Simulation summary

Within HSE06, a single Si vacancy in the near-interface region of Si3N4 on (001)-oriented Si (d = 9.3 Å into Si from interface 2, 4 bonded Si neighbours) (remark: one site in one model) is found to have a spin-only total magnetic moment of the supercell, charge state +2 of 0.00 Bohr magnetons and a shortest Si···Si separation across the vacancy, charge state +2 of 3.78 Å. a normal Si–Si bond in the vicinity of the Si0.5Ge0.5(001)/SiO2 interface (Si0.5Ge0.5 at the in-plane lattice constant of Si) (1.4 Å into the Si0.5Ge0.5 from interface 1, at a site bonded to 1 Ge + 1 O + 2 Si) was studied in HSE06 (remark: one site in one model), where its spin-only total magnetic moment of the supercell, charge state 0 equals 0.00 Bohr magnetons and its shortest Si···Si separation across the vacancy, charge state 0 equals 2.27 Å. interstitial C near the interface of SiO2 on the polar faces of 4H-SiC (4.5 Å into the amorphous SiO2 from interface 2, the C face, (000-1), of 4H-SiC against SiO2, bonded to 1 O + 1 Si at charge +2, bonded to 1 O + 2 Si at charge -2) was studied in HSE06 (remark: one site in one model), where its spin-only total magnetic moment of the supercell, charge state -1 equals 1 Bohr magnetons, its C–O bond length, the shortest bond of the C atom, in charge state -1 equals 1.173 Å, its net atomic charge on the C atom from IAO population analysis, charge state -1 equals -0.06 e and its Hirshfeld spin moment of the C atom carrying the most spin, charge state -1 equals 0.49 Bohr magnetons. Within HSE06, a Ga dangling bond (backed by three N) with added O near the interface of SiO2 on the polar faces of GaN (0.6 Å into the GaN from interface 1, the Ga face, (0001), of GaN against SiO2) (remark: one site in one model; the passivant also bonds to other atoms) is found to have a spin-only total magnetic moment of the supercell, charge state -1 of 0.00 Bohr magnetons, an O–Ga bond length, the shortest bond of the O atom, in charge state -1 of 1.947 Å and a net atomic charge on the O atom from IAO population analysis, charge state -1 of -0.76 e. Within HSE06, an N vacancy near the SiO2/Si3N4 interface (d = 2.4 Å from interface 2 into a-Si3N4, local coordination 3 × Si) (remark: one site in one model) is found to have a spin-only total magnetic moment of the supercell, charge state +1 of 0.00 Bohr magnetons and a shortest Si···Si separation across the vacancy, charge state +1 of 2.44 Å. Within HSE06, V_O near an interface of HfO2/SiO2/Si(110) (1.0 Å into the amorphous SiO2 from interface 2, the first interface of SiO2 with HfO2, at a site bonded to 2 Hf + 1 Si) (remark: one site in one model) is found to have a spin-only total magnetic moment of the supercell, charge state +1 of 1 Bohr magnetons, a shortest Si-Hf distance across the vacancy in charge state +1 of 2.90 Å and a Hirshfeld spin moment of the Si atom carrying the most spin, charge state +1 of 0.54 Bohr magnetons. Within HSE06, an O vacancy near the interface of monoclinic HfO2(001) on amorphous SiO2 (3.5 Å into the amorphous SiO2 from interface 2, at a site bonded to 2 Si) (remark: one site in one model) is found to have a spin-only total magnetic moment of the supercell, charge state +2 of 0.00 Bohr magnetons and a shortest Si···Si separation across the vacancy, charge state +2 of 4.44 Å. F adatom on freestanding monolayer 1T-ZrSe2 was studied in HSE06 (remark: a carrier spreads over the cell; such sites, shapes and spins missed their lab check), where its M_tot (spin only, q = 0) equals 1 Bohr magnetons, its shortest F–Zr bond length, charge state 0 equals 1.92 Å, its perpendicular height of the F atom above the sheet's outermost atomic plane for q = 0 equals 1.15 Å and its atomic charge of F by Bader partitioning, total charge 0 equals -0.70 e. Within HSE06, Al on Ga's site with added H near the interface of amorphous HfO2 on amorphous InGaZnO4 (6.4 Å into the amorphous InGaZnO4 from interface 1) (remark: one site in one model) is found to have a spin-only total magnetic moment of the supercell, charge state +1 of 0.00 Bohr magnetons. Within HSE06, substitutional La on the W site in freestanding 2H-WS2 monolayer (remark: may be a broken-symmetry spin state; such sites, shapes and spins missed their lab check) is found to have a M_tot (spin only, q = -1) of 0.0 Bohr magnetons. an interstitial Na atom in Si-rich hydrogenated amorphous silicon nitride (a-SiN:H) containing 13 at.% H (q = 0, mean over supercells) was studied in r2SCAN (remark: the glass is a bond-switching model; charge or spin leaves the guest in some cells), where its M_tot (initial state of migration) equals 1 Bohr magnetons, its closest-atom distance from Na at the starting site for migration equals 2.32 Å and its lattice strain energy of the amorphous network before the migration jump equals 0.99 eV. Within HSE06-D3(BJ) on r2SCAN+rVV10 geometries, a single fluorine atom on a suspended graphene membrane with one carbon atom missing (position: landing site) is found to have a magnetic moment from the integrated net spin density of 1 Bohr magnetons. Within HSE06, a vacant O site near the interface of amorphous Al2O3 on bixbyite-phase In2O3(001) (0.0 Å into the bixbyite In2O3 from interface 1, at a site bonded to 1 Al + 2 In) (remark: one site in one model) is found to have a spin-only total magnetic moment of the supercell, charge state +2 of 0.00 Bohr magnetons and a shortest Al-In distance across the vacancy in charge state +2 of 3.31 Å. Within HSE06, a two-Si-backed N dangling-bond trap near Si3N4 on polar-face GaN (3.4 Å into amorphous Si3N4 from interface 2 (N face, (000-1), of GaN)) (remark: one site in one model) is found to have a spin-only total magnetic moment of the supercell, charge state -1 of 0.00 Bohr magnetons, a N–Si bond length, the shortest bond of the N atom, in charge state -1 of 1.638 Å and a net atomic charge on the N atom from IAO population analysis, charge state -1 of -1.19 e. trivalent Ge center back-bonded to two Ge atoms and one O atom near the Ge(001)/GeO2 interface (at a depth of 0.8 Å in the Ge from interface 1) was studied in HSE06 (remark: one site in one model), where its spin-only total magnetic moment of the supercell, charge state -1 equals 0.00 Bohr magnetons, its Ge–O bond length, the shortest bond of the Ge atom, in charge state -1 equals 1.805 Å and its net atomic charge on the Ge atom from IAO population analysis, charge state -1 equals 0.42 e. Within HSE06, N-for-S substitution in a freestanding monolayer of GaS (remark: such sites, shapes and spins missed their lab check) is found to have a M_tot (spin only, q = +1) of 0.0 Bohr magnetons, a shortest N–Ga bond length, charge state +1 of 1.79 Å, an atomic charge of N by Bader partitioning, total charge +1 of -1.57 e, a M_tot (spin only, q = 0) of 1 Bohr magnetons, a shortest N–Ga bond length, charge state 0 of 1.94 Å and an atomic charge of N by Bader partitioning, total charge 0 of -1.30 e. Within HSE06, O vacancy in the vicinity of the a-InGaZn4O7/a-HfO2 interface (d = 5.4 Å from interface 1 into a-HfO2, local coordination 3 × Hf) (remark: one site in one model) is found to have a spin-only total magnetic moment of the supercell, charge state 0 of 0.00 Bohr magnetons and a shortest Hf···Hf separation across the vacancy, charge state 0 of 3.31 Å. one Br atom on free-standing graphene with a six-atom hole (one ring) whose 6 rim atoms are replaced by O (at the transition state for passing through) was studied in RPBE-D3(0) on r2SCAN+rVV10 geometries, where its magnetic moment from the integrated net spin density equals 0.83 Bohr magnetons. tin substituting for indium together with added hydrogen near the amorphous HfO2/amorphous In2O3 interface (in the amorphous In2O3, 0.3 Å away from interface 1) was studied in HSE06 (remark: one site in one model), where its spin-only total magnetic moment of the supercell, charge state 0 equals 0.00 Bohr magnetons. Within HSE06, P on S's site in free-standing monolayer PdS2 (pentagonal) (remark: such sites, shapes and spins missed their lab check) is found to have a M_tot (spin only, q = +1) of 0.0 Bohr magnetons, a shortest P–S bond length, charge state +1 of 1.98 Å, an atomic charge of P by Bader partitioning, total charge +1 of 0.84 e, a M_tot (spin only, q = 0) of 1 Bohr magnetons, a shortest P–S bond length, charge state 0 of 2.07 Å and an atomic charge of P by Bader partitioning, total charge 0 of 0.52 e. a Se vacancy with added 2 F near the interface of amorphous HfO2 on monolayer WSe2 (1.6 Å into the monolayer WSe2 from interface 1) was studied in HSE06+D3(BJ) (remark: one site in one model), where its spin-only total magnetic moment of the supercell, charge state -4 equals 0.00 Bohr magnetons. Within HSE06, a Ge vacancy near the interface of SiO2 on relaxed Si0.75Ge0.25(001) (at a depth of 7.9 Å in the Si0.75Ge0.25 from interface 1, with 1 Ge + 3 Si as nearest neighbors) (remark: one site in one model) is found to have a spin-only total magnetic moment of the supercell, charge state -2 of 0.00 Bohr magnetons and a shortest Si···Si separation across the vacancy, charge state -2 of 2.66 Å. Within rev-vdW-DF2 on r2SCAN+rVV10 geometries, one NO molecule on free-standing monolayer h-BN with a six-atom hole (one ring) whose 6 rim atoms each carry one H (in its physisorption well) (remark: the molecule can also react with the sheet) is found to have a magnetic moment from the integrated net spin density of 1 Bohr magnetons. H_i point defect near the interface of a-Al2O3 on a-In3GaZn2O8 (depth of 5.8 Å in amorphous Al2O3 from interface 1, 1 O neighbor(s) in charge state +1, 2 Al neighbor(s) in charge state -1) was studied in HSE06 (remark: one site in one model), where its spin-only total magnetic moment of the supercell, charge state 0 equals 1 Bohr magnetons, its net atomic charge on the H atom from IAO population analysis, charge state 0 equals 0.06 e and its Hirshfeld spin moment of the H atom carrying the most spin, charge state 0 equals 0.60 Bohr magnetons. Within HSE06, a regular Ga atom (as a self-trapping site) near the interface of amorphous SiO2 on amorphous InGaZnO4 (model 2) (d = 6.1 Å from interface 2 into a-InGaZnO4, local coordination 4 × O) (remark: one site in one model) is found to have a spin-only total magnetic moment of the supercell, charge state 0 of 0.00 Bohr magnetons. Within HSE06, substitutional Au on the Mo site in freestanding 2H-MoSe2 monolayer (remark: the spin is unsure; may be a broken-symmetry spin state; such sites, shapes and spins missed their lab check) is found to have a M_tot (spin only, q = +1) of 0.0 Bohr magnetons and a M_tot (spin only, q = -1) of 0.0 Bohr magnetons. substitutional Pd on the Mo site in freestanding 2H-MoS2 monolayer was studied in HSE06 (remark: the spin is unsure; may be a broken-symmetry spin state; such sites, shapes and spins missed their lab check), where its M_tot (spin only, q = 0) equals 0.0 Bohr magnetons. Within HSE06+D3(BJ), Cl on S's site with added H near the interface of amorphous HfO2 on monolayer MoS2 (located in the single layer of MoS2, 1.3 Å off interface #1) (remark: one site in one model) is found to have a spin-only total magnetic moment of the supercell, charge state -2 of 0.00 Bohr magnetons. Within HSE06, Pt on W's site in free-standing monolayer 2H-WSe2 (remark: the spin is unsure; may be a broken-symmetry spin state; such sites, shapes and spins missed their lab check) is found to have a M_tot (spin only, q = 0) of 0.0 Bohr magnetons. interstitial H near the interface of amorphous Al2O3 on amorphous InGaZnO4 (0.8 Å into the amorphous InGaZnO4 from interface 1, bonded to 1 O at charge +1, bonded to 1 Ga + 1 Zn at charge -1) was studied in HSE06 (remark: one site in one model), where its spin-only total magnetic moment of the supercell, charge state +1 equals 0.00 Bohr magnetons, its H–O bond length, the shortest bond of the H atom, in charge state +1 equals 0.988 Å and its net atomic charge on the H atom from IAO population analysis, charge state +1 equals 0.39 e. Within HSE06, interstitial H near the interface of amorphous ZrO2 on amorphous Al2O3 (3.3 Å into the amorphous ZrO2 from interface 1, bonded to 1 O at charge +1, bonded to 2 Zr at charge -1) (remark: one site in one model) is found to have a spin-only total magnetic moment of the supercell, charge state +1 of 0.00 Bohr magnetons, a H–O bond length, the shortest bond of the H atom, in charge state +1 of 0.968 Å and a net atomic charge on the H atom from IAO population analysis, charge state +1 of 0.36 e. Within HSE06, an O vacancy near the interface of amorphous HfO2 on amorphous InGa3Zn2O8 (0.1 Å into the amorphous HfO2 from interface 2, at a site bonded to 2 Hf + 1 In + 1 Zn) (remark: one site in one model) is found to have a spin-only total magnetic moment of the supercell, charge state +1 of 1 Bohr magnetons, a shortest Zn-In distance across the vacancy in charge state +1 of 2.90 Å and a Hirshfeld spin moment of the In atom carrying the most spin, charge state +1 of 0.35 Bohr magnetons.